Al1 La3 Ni1 S7 [P63] / r2SCAN and HSE06 / largest longitudinal e: 1.56 C/m² / largest longitudinal d: 57.3 pC/N / largest shear d: 60.2 pC/N / size of hydrostatic d: 16.5 pC/N / largest longitudinal g: 227 mV m/N / largest thickness coupling k2: 19.9 %
Be1 Cd2 O3 [Cmc21] / DFT (r2SCAN) / largest longitudinal e: 2.02 C/m² / largest longitudinal d: 25.0 pC/N / largest shear d: 32.1 pC/N / size of hydrostatic d: 2.7 pC/N / largest longitudinal g: 129 mV m/N / largest thickness coupling k2: 15.3 %
B2 Cu2 S1 Se3 [C2] / DFT (r2SCAN) / largest longitudinal e: 0.16 C/m² / largest longitudinal d: 1.0 pC/N / largest shear d: 3.2 pC/N / size of hydrostatic d: 0.4 pC/N / largest longitudinal g: 11.6 mV m/N / largest thickness coupling k2: 0.1 %
LaZn2PN4 [I-42m] / DFT (r2SCAN) / largest longitudinal e: 0.45 C/m² / largest longitudinal d: 2.3 pC/N / largest shear d: 7.1 pC/N / size of hydrostatic d: 0.0 pC/N / largest longitudinal g: 15.2 mV m/N / largest thickness coupling k2: 0.5 %